Q: What does DFT (r2SCAN) give for the S_Si defect in Si (defect charge of 0) (remark: such values missed their lab check; the neighbour's shift is probably too high; one k-point can split like atoms by about 0.3 eV; the frozen core may make Si's shifts 10 to 20% too large)?
A: The ΔE_B(Si 2p) w.r.t. perfect bulk (initial-state approx., 1 atom, 2.4 Å from defect center) is 0.79 eV, the Si 2p core-electron binding energy shift ΔCEBE referenced to defect-free bulk (initial-state model, mean of 3 atoms at a distance of 2.5 Å from the defect centre) is 0.56 eV, the Si 2p core-electron binding energy shift ΔCEBE referenced to defect-free bulk (initial-state model, mean of 6 atoms at a distance of 3.8 Å from the defect centre) is 0.12 eV and the Si 2p core-electron binding energy shift ΔCEBE referenced to defect-free bulk (initial-state model, mean of 5 atoms at a distance of 3.9 Å from the defect centre) is 0.07 eV.

Task: estimate the DFT (r2SCAN) result for the V_Si defect in quartz (SiO2) (space group P3_221) (defect charge of 0) (remark: such values missed their lab check; the frozen core may make Si's shifts 10 to 20% too large).
Answer: initial-state Si 2p core-level binding-energy shift relative to the perfect crystal (single atom 2.4 Å from the defect center, lower value of the 2 inequivalent sites at that distance) 0.49 eV, initial-state ΔE_B(Si 2p) w.r.t. perfect crystal (one atom at r = 2.4 Å from defect center, higher-valued of 2 site types at this r) 0.55 eV, Si 2p core-electron binding energy shift ΔCEBE referenced to defect-free bulk (initial-state model, mean of 2 atoms at a distance of 3.5 Å from the defect centre) 0.26 eV, ΔE_B(Si 2p) w.r.t. perfect bulk (initial-state approx., 1 atom, 4.7 Å from defect center) 0.47 eV and ΔE_B(Si 2p) w.r.t. perfect bulk (initial-state approx., 1 atom, 5.0 Å from defect center) 0.48 eV

Q: What does DFT (r2SCAN) give for interstitial C next to interstitial C in 4H-SiC (space group P63mc) (4H polytype, charge 0, on the C site with 4 Si at 1.88 to 1.90 Å) (remark: such values missed their lab check; the frozen core may make Si's shifts 10 to 20% too large)?
A: The ΔE_B(Si 2p) w.r.t. perfect bulk (initial-state approx., 1 atom, 1.8 Å from defect center) is -0.91 eV, the ΔE_B(Si 2p) w.r.t. perfect bulk (initial-state approx., 1 atom, 2.2 Å from defect center) is -0.55 eV, the Si 2p core-electron binding energy shift ΔCEBE referenced to defect-free bulk (initial-state model, mean of 2 atoms at a distance of 2.6 Å from the defect centre) is -0.12 eV, the Si 2p core-electron binding energy shift ΔCEBE referenced to defect-free bulk (initial-state model, mean of 2 atoms at a distance of 3.1 Å from the defect centre) is -0.23 eV and the ΔE_B(Si 2p) w.r.t. perfect bulk (initial-state approx., 1 atom, 3.5 Å from defect center) is -0.05 eV.

Q: What does DFT (r2SCAN) give for the V_Si defect in sinoite (Si2N2O) (defect charge of 0) (remark: such values missed their lab check; the frozen core may make Si's shifts 10 to 20% too large)?
A: The ΔE_B(Si 2p) w.r.t. perfect bulk (initial-state approx., 1 atom, 2.1 Å from defect center) is 0.02 eV, the ΔE_B(Si 2p) w.r.t. perfect bulk (initial-state approx., 1 atom, 2.2 Å from defect center) is -0.05 eV, the ΔE_B(Si 2p) w.r.t. perfect bulk (initial-state approx., 1 atom, 2.8 Å from defect center) is 0.51 eV, the ΔE_B(Si 2p) w.r.t. perfect bulk (initial-state approx., 1 atom, 2.9 Å from defect center) is 0.63 eV, the initial-state Si 2p core-level binding-energy shift relative to the perfect crystal (single atom 3.6 Å from the defect center, lower value of the 2 inequivalent sites at that distance) is 0.39 eV and the initial-state ΔE_B(Si 2p) w.r.t. perfect crystal (one atom at r = 3.6 Å from defect center, higher-valued of 2 site types at this r) is 0.47 eV.